Simulation summary

TiPt2Au (space group Pmmn) / r2SCAN meta-GGA / PDOS(E_F) of titanium 3d orbitals per eV per atom of Ti 0.68 / PDOS(E_F) of platinum 5d orbitals per eV per atom of Pt 0.20 / PDOS(E_F) of gold 5d orbitals per eV per atom of Au 0.10
SnGeSb2 (space group R-3m) / r2SCAN+rVV10 / total DOS at the Fermi energy calculated with SOC 0.43 per eV per atom
LiAc2IrO6 (space group P21/c) / r2SCAN meta-GGA / occupation n_2p per O atom 4.8 / centroid of the occupied O 2p PDOS (E_F = 0) -3.64 eV
Y2CO (space group R-3m) / r2SCAN meta-GGA / Y–C nearest-neighbor distance 2.46 Å / Y–O nearest-neighbor distance 2.51 Å
SrCu2(SeO3)2Cl2 (space group P21) / r2SCAN+U / E_hull 0.0 meV per atom / crystallographic density D_x 4.30 g/cm^3
NaCa3OsO6 (space group R-3c) / r2SCAN meta-GGA / in-plane (ab) hole effective mass 5.6 m_e / hole effective mass along c 8.3 m_e
Rb2TaI2Br4 (space group Fmmm) / r2SCAN+rVV10 / Ta–Br nearest-neighbor distance 2.52 Å / Ta–I nearest-neighbor distance 2.82 Å / Rb–I nearest-neighbor distance 3.75 Å
Mg5Rh4Bi (space group P4/mmm) / r2SCAN meta-GGA / optical dielectric constant (real part, 633 nm) -13 / imaginary part of the dielectric function at 633 nm 14
NaYb2F7 (space group Cmm2) / r2SCAN meta-GGA / abs(m_spin) on Yb (SOC) 0.89 Bohr magnetons
CaCe2Br6 (space group C2/m) / r2SCAN+rVV10 / m_e* 27.00 m_e
BiMoO4F (space group C2/m) / r2SCAN with spin–orbit coupling / SOC-corrected r2SCAN band gap 3.53 eV
CaPdZn3 (space group Cmcm) / r2SCAN meta-GGA / volume 18 Å3/atom
LaScGe2O7 (space group C2) / r2SCAN shifted to the HSE06 gap / zero-frequency electronic refractive index 1.83 / high-frequency dielectric constant 3.35 / refractive index n (λ = 589 nm) 1.86 / optical birefringence (λ → ∞) 0.061 / birefringence at a wavelength of 589 nm 0.064 / V_d 46
Sr2Mn3Bi2O2 (space group I4/mmm) / r2SCAN meta-GGA / Fermi-level density of states 0.18 per eV per atom
LaNi2Ge (space group R-3m) / r2SCAN meta-GGA / Ni–Ge nearest-neighbor distance 2.40 Å / La–Ni nearest-neighbor distance 2.96 Å
AgZr4Se8 (space group R-3m) / r2SCAN+rVV10 / CIELAB lightness L* 68 / a* -3 / CIELAB yellow-blue coordinate b* 15 / CIELAB chroma C* 15
Ta2FePt9 (space group P4/mmm) / r2SCAN meta-GGA / abs(m_spin) on Fe (SOC) 3.44 Bohr magnetons
TiNiAg (space group I4mm) / r2SCAN meta-GGA / PDOS(E_F) of titanium 3d orbitals per eV per atom of Ti 0.62 / PDOS(E_F) of nickel 3d orbitals per eV per atom of Ni 0.25 / PDOS(E_F) of silver 4d orbitals per eV per atom of Ag 0.028
NdCo2Ge2 (space group I4/mmm) / r2SCAN meta-GGA / PDOS(E_F) of neodymium 5d orbitals per eV per atom of Nd 0.57 / PDOS(E_F) of cobalt 3d orbitals per eV per atom of Co 0.75 / PDOS(E_F) of germanium 4s orbitals per eV per atom of Ge 0.027 / PDOS(E_F) of germanium 4p orbitals per eV per atom of Ge 0.22
Sr2MgAl2 (space group Immm) / r2SCAN meta-GGA / CIELAB lightness L* 82 / a* 0.00 / CIELAB yellow-blue coordinate b* 7 / CIELAB chroma C* 7
PbPuV2O8 (space group C2/m) / r2SCAN+U / magnetic moment 0.3 Bohr magnetons per atom
LaAgAu (space group Immm) / r2SCAN meta-GGA / ε″ (interband, 0.5 eV) 50 / ε″ (interband, 0.75 eV) 44 / ε″ (interband, 1 eV) 39 / ε″ (interband, 1.25 eV) 34 / ε″ (interband, 1.5 eV) 21 / ε″ (interband, 2 eV) 7.5
Cs3Sn2Cl7 (space group I4/mmm) / r2SCAN+rVV10 / barycentre of the filled part of the Cl 3p band referenced to the valence band edge E_v -3.95 eV
Ag2SnGeSe4 (space group Pmn21) / r2SCAN+rVV10 / B/G ratio 3.43 / longitudinal elastic wave velocity (v_l) 3.16 km/s / shear wave velocity 1.45 km/s / mean acoustic wave velocity 1.63 km/s / θ_D 164 K / κ_ph,min 0.38 W m⁻¹ K⁻¹